Computed values

Formula; Symmetry; System; Theory; Remark; Result
Pb2SSe; R-3m; +3% biaxial strain in the (11-20) plane; GGA-PBE; -; wavenumber of the lowest-lying optical phonon at the Brillouin zone centre (negative if imaginary) -56.45 1/cm
rock-salt NTi; -; +3% (110) biaxial strain, out-of-plane dimension fixed; PET-OMAD-S (machine-learned potential); -; wavenumber of the lowest-lying optical phonon at the Brillouin zone centre (negative if imaginary) 450.4 1/cm
Mg3O4Zn; P4/mmm, tetragonal; pressure: 2.5 GPa; rigid-ion Morse (force field); -; wavenumber of the lowest-lying optical phonon at the Brillouin zone centre (negative if imaginary) 147.9 1/cm
AsGaInP; P3m1, trigonal; pressure: 3 GPa; PET-OMAD-S (machine-learned potential); -; wavenumber of the lowest-lying optical phonon at the Brillouin zone centre (negative if imaginary) 43.25 1/cm
AgNi; P-6m2, hexagonal; -; GGA-PBE; -; wavenumber of the lowest-lying optical phonon at the Brillouin zone centre (negative if imaginary) 90.97 1/cm
H4Pt; I41md, tetragonal; (001) in-plane biaxial strain of +1%; PET-OMAD-S (machine-learned potential); -; wavenumber of the lowest-lying optical phonon at the Brillouin zone centre (negative if imaginary) -161.2 1/cm
GeHfO8Si2; Pm, monoclinic; -; GGA-PBEsol; -; wavenumber of the lowest-lying optical phonon at the Brillouin zone centre (negative if imaginary) 83.17 1/cm
AlAsIn2Sb2; P3m1, trigonal; -; GGA-PBEsol; -; wavenumber of the lowest-lying optical phonon at the Brillouin zone centre (negative if imaginary) 32.87 1/cm
Ge2HfO8Sn; P-4m2, tetragonal; -; MACE-MPA-0 (machine-learned potential); -; wavenumber of the lowest-lying optical phonon at the Brillouin zone centre (negative if imaginary) -55.16 1/cm
ZrNbW2N4; Pmm2; -; PET-OMat-S (machine-learned potential); -; wavenumber of the lowest-lying optical phonon at the Brillouin zone centre (negative if imaginary) 153.8 1/cm
K2NiF4-type Ba2O4Pb; -; strained +5.4% in shear between [001] and [110]; PET-OMAD-S (machine-learned potential); -; wavenumber of the lowest-lying optical phonon at the Brillouin zone centre (negative if imaginary) 60.35 1/cm
GaN2Sc; R-3m, rhombohedral; -; GGA-PBE; -; "wavenumber of the lowest-lying optical phonon at the Brillouin zone centre (negative if imaginary) 124.6 1/cm; orientationally averaged electronic relative permittivity εr,∞ 9.075; directionally averaged long-wavelength refractive index 3.013; double refraction (ne − no) -0.057"
LiS6Ti3; P-3m1, trigonal; -; GFN1-xTB (tight binding); doubtful: it relaxed to a cell whose proportions differ from the given one's by over 8%; wavenumber of the lowest-lying optical phonon at the Brillouin zone centre (negative if imaginary) 17.91 1/cm
AsIn5P4; I-4, tetragonal; -; PBE+D3; -; wavenumber of the lowest-lying optical phonon at the Brillouin zone centre (negative if imaginary) 65.94 1/cm
AsCd2I; P3m1, trigonal; -; PET-OMAD-S+D3(BJ) (machine-learned potential); -; wavenumber of the lowest-lying optical phonon at the Brillouin zone centre (negative if imaginary) 35.92 1/cm
Cd2MgS5Zn2; C2/m, monoclinic; -; MACE-MPA-0 (machine-learned potential); -; wavenumber of the lowest-lying optical phonon at the Brillouin zone centre (negative if imaginary) -97.01 1/cm
Ga4PN3; P-43m; at 10 GPa; DFT-LDA; -; wavenumber of the lowest-lying optical phonon at the Brillouin zone centre (negative if imaginary) 149.9 1/cm
CsInBrF2; Imm2; -; PET-MAD-S 1.6 (machine-learned potential); -; wavenumber of the lowest-lying optical phonon at the Brillouin zone centre (negative if imaginary) -34.46 1/cm
TaTe2; -; ultrathin sheet; GGA-PBE; -; wavenumber of the lowest-lying optical phonon at the Brillouin zone centre (negative if imaginary) 104.8 1/cm
AuIn4Sb5; R3m, rhombohedral; -; PET-OMat-S (machine-learned potential); -; wavenumber of the lowest-lying optical phonon at the Brillouin zone centre (negative if imaginary) 14.76 1/cm
BaSrZr2O6; Amm2; -; MACE-MPA-0 (machine-learned potential); -; wavenumber of the lowest-lying optical phonon at the Brillouin zone centre (negative if imaginary) -38.91 1/cm
Al3As2BP2; P3m1, trigonal; -; GGA-PBEsol; -; wavenumber of the lowest-lying optical phonon at the Brillouin zone centre (negative if imaginary) 64.43 1/cm
NbO6Rb2Ta; P4/mmm, tetragonal; -; GGA-PBE; -; wavenumber of the lowest-lying optical phonon at the Brillouin zone centre (negative if imaginary) -277.4 1/cm
Ge3Si5; Cmm2, orthorhombic; uniaxially strained by +1.6% along [010]; MACE-MPA-0 (machine-learned potential); -; wavenumber of the lowest-lying optical phonon at the Brillouin zone centre (negative if imaginary) 106.8 1/cm